{"compound": "BaCuAl6", "space_group": "No. 123", "method": "r²SCAN", "volume [Å^3/atom]": 20.4}